Computed values

formula  symmetry  system  theory  remark  result
hydroxylated rutile SnO2 (110) surface with terminal and bridging OH densities of 4.7 and 4.7 nm⁻² respectively  -  reaction O-H* + SnBr4 → O-SnBr3* + HBr (first ligand exchange), A = 1.29 nm² per surface cell  transition-state theory on RPBE//r2SCAN+rVV10  r2SCAN+rVV10 missed its lab check on barriers; a lower path may exist; sensitive to the slab's thickness  log₁₀ of the rate of crossing the barrier from the gas, per free site, in s⁻¹, at p = 1 Torr and T = 100 °C -26.3; log₁₀ of the rate of crossing the barrier from the gas, per free site, in s⁻¹, at p = 1 Torr and T = 200 °C -20.7; log₁₀ of the rate of crossing the barrier from the gas, per free site, in s⁻¹, at p = 1 Torr and T = 300 °C -17.0; log₁₀ of the rate of crossing the barrier from the gas, per free site, in s⁻¹, at p = 1 Torr and T = 400 °C -14.4
intermediate of H2F3⁻-mediated Si-O bond cleavage in Si(CH3)2(OH)-OSiH3, a cluster model of low-k organosilicate glass, in aqueous solution  -  3 further explicit waters, etchant at 1 mol/L, associative path; at this point: adduct  ωB97M-V/SMD//B3LYP-D4  -  Si–O(leaving group) Wiberg bond index 0.47; central Si atomic charge (IAO) 1.69 e; IAO charge on the leaving O -1.02 e; WBI of the newly formed Si–F bond 0.40
HfZrO4  Pc  C on O's site next to Sr on Hf's site, polar orthorhombic phase, Hf and Zr in alternate (001) planes, charge +1, spin 1/2, on the O site with 2 Hf and 2 Zr at a mean 2.19 Å, about C1 symmetry, nucleus: Zr with 7 O at 2.01 to 2.31 Å, 3.26 Å from the atom with the most spin  PBEsol on HSE06 geometries  this charge is never the stable one; the isotropic part is numerically unsure by about 3 MHz; the isotropic part lacks core polarization  isotropic component of the ⁹¹Zr hyperfine tensor -23.7 MHz
Mo at the Cu(111)/Ru(0001) coincidence interface  -  1 solute per 0.72 nm², 13:12 surface unit cell match, twist angle 16.1°, Ru strain -2.7% and -2.7%  RPBE  the same calculation in r2SCAN missed its lab check; an idealized interface, with no sites tried inside the Ru; the conductor would break within itself first  solute-induced change in the work of separation per solute atom in the Rice-Wang model, solute on the Ru side after fracture (negative = embrittling) 0.58 eV
In-Zn-O in the amorphous phase (In:Zn at. ratio 1:5)  -  O atom (bonded to 1 In and 3 Zn; 2.84 Å from the defect) at interstitial H (charge -1; as a hydroxyl; nearest metals Zn at 2.5 Å, Zn at 2.6 Å, Zn at 2.6 Å, Zn at 2.7 Å and In at 2.7 Å)  LAK on r2SCAN geometries  such values missed their lab check; a learned potential made the glass; it may ionize in a larger cell; metals trap two of the electrons, and in HSE06 such forms are almost never as stable as charge +1; includes a lasting rearrangement of the glass  ¹⁷O QCC (C_Q) 2.42 MHz
the aqueous conversion of [Ge(H3SiO4)2(OH)4]²⁻ (octahedral, singlet, ligand bound by 2 O, protonated at O ×6) to [Ge(H2SiO4)(H3SiO4)(OH)3]²⁻ (trigonal bipyramidal, singlet, ligand bound by 2 O, protonated at O ×5)  -  balanced by liquid water; ligand, in any protonation state: silicate  PBE0-D3(BJ)/SMD//B3LYP-D4 with no outer waters  not checked against measurements  change in standard Gibbs free energy at 25 °C -6.1 kJ/mol
gaseous Ge(allyl)Cl3  -  name: (allyl)trichlorogermane  binary-encounter-Bethe (BEB) theory on G0W0 levels//ωB97X-D3(BJ)  not checked against measurements  total electron-impact ionization cross section at 100 eV 20.0 Å²; total electron-impact ionization cross section at 200 eV 15.4 Å²; total electron-impact ionization cross section at 500 eV 8.81 Å²; total electron-impact ionization cross section at 1000 eV 5.28 Å²
TiN (titanium nitride)  No. 225  isolated 1.06 nm thick (100) slab, 5 layers of atoms, upper face decorated with ordered hydrogen adatoms (5.6 nm⁻²), J ∥ [011], T = 300 K  r2SCAN  not checked against measurements; the adsorbed layer is unstable against desorbing as molecules  Sharvin conductance per width GSh/W at a Fermi-level offset of -0.2 eV 13.3 G₀/nm; Sharvin conductance per width GSh/W at a Fermi-level offset of -0.1 eV 14.4 G₀/nm; Sharvin conductance per width GSh/W at a Fermi-level offset of +0.1 eV 16.4 G₀/nm; Sharvin conductance per width GSh/W at a Fermi-level offset of +0.2 eV 17.0 G₀/nm